## tetragonal ordered Cs0.5Rb0.5H (P4/mmm)
r²SCAN results
m_e*: 0.41 mₑ

## LuInGa2O6 (Cm)
GGA-PBE results
m_e*: 0.25 mₑ

## Ge2Si (I-4m2), +1% biaxial strain in the (110) plane
DFT-LDA results
remark: doubtful: the gap is so narrow that the bands may be inverted
m_e*: 0.26 mₑ

## tetragonal ordered Sr0.5Ca0.5TiO3 (I-42m), under +4.5% shear between [100] and [001]
GGA-PBEsol results
m_e*: 0.81 mₑ

## trigonal TiSiC2 (P3m1)
DFT-LDA results
m_e*: 0.24 mₑ

## rhombohedral PbBi2TiO6 (R3)
DFT-LDA results
remark: doubtful
m_e*: 0.90 mₑ

## tetragonal Rb2FBr (P4/mbm), under uniaxial strain of +1% in the [100] direction, other dimensions fixed
GGA-PBE results
m_e*: 0.42 mₑ

## beta-Si3N4, under biaxial strain of +2% in the (0001) plane
GFN1-xTB (tight binding) results
m_e*: 1.23 mₑ
observed: Si3N4 (amorphous): electron mass 0.5 m_e (film, approximate value)

## cubic ScPb2BiO6 (Fm-3m), keeping the ScPb2TaO6 lattice
r²SCAN results
m_e*: 0.39 mₑ

## monoclinic ordered In0.375Ga0.25Al0.375P (Cm), +1.5% (001) biaxial strain, out-of-plane dimension fixed
GGA-PBEsol results
remark: doubtful
m_e*: 0.11 mₑ

## monoclinic CSi3O8 (C2/m)
r²SCAN results
m_e*: 0.75 mₑ

## monoclinic K4AgAuBi2 (C2/m)
r²SCAN results
remark: doubtful
m_e*: 0.37 mₑ

## monoclinic ordered Mg0.5Zn0.5O (Cm), under biaxial strain of +1% in the (100) plane
r²SCAN results
m_e*: 0.30 mₑ

## monoclinic GeZrO4 (Pc), keeping the HfZrO4 lattice
GGA-PBEsol results
m_e*: 0.95 mₑ

## BaSrHf2O6 (P4/mmm)
GGA-PBEsol results
m_e*: 0.46 mₑ

## orthorhombic ordered Na0.5Li0.5InSe2 (C2221)
r²SCAN results
m_e*: 0.27 mₑ

## tetragonal Mg2ZnO3 (I4/mmm), under biaxial strain of +1.6% in the (001) plane
optB88-vdW results
m_e*: 0.28 mₑ

## NaLiAl2O4 (C2/m)
revPBE results
m_e*: 0.45 mₑ

## orthorhombic Ti3GeO8 (Cmmm), under biaxial strain of -2.4% in the (010) plane
GGA-PBE results
m_e*: 0.86 mₑ

## cubic ZrCoBi (F-43m)
r²SCAN results
m_e*: 1.55 mₑ

## tetragonal ordered LiTa0.5Nb0.5O3 (P4/m)
GGA-PBE results
m_e*: 0.46 mₑ

## Zn3SSe2 (P3m1), +0.5% uniaxial strain along [1-100]
GLLB-SC results
m_e*: 0.15 mₑ

## Mg2Sb3AsO12 (Cmm2)
r²SCAN results
m_e*: 0.30 mₑ

## trigonal Ga5AlP4As2 (P3m1), +1.6% uniaxial deformation along [11-20]
GGA-PBE results
remark: doubtful
m_e*: 0.24 mₑ

## trigonal ordered WS0.25Se1.75 (P3m1), under biaxial strain of +2.4% in the (0001) plane
DFT-LDA results
m_e*: 0.46 mₑ

## cubic perovskite CsCdF3 (Pm-3m)
PBE+D3 results
m_e*: 0.40 mₑ

## Ga4AlPAs4 (Cm), +2.25% biaxial strain in the (001) plane
GGA-PBEsol results
m_e*: 0.05 mₑ

## mullite-type Bi2Al4O9
LAK results
m_e*: 0.58 mₑ

## orthorhombic Y3In5N8 (Cmm2), under biaxial strain of +2.4% in the (001) plane
rVV10 results
m_e*: 0.16 mₑ

## orthorhombic MgCd2Se3 (Imm2)
GGA-PBEsol results
m_e*: 0.11 mₑ

## trigonal GeSi5C6 (P3m1)
GFN1-xTB (tight binding) results
m_e*: 0.66 mₑ

## rhombohedral ScGaO3 (R-3), keeping the InGaO3 lattice
DFT-LDA results
m_e*: 0.50 mₑ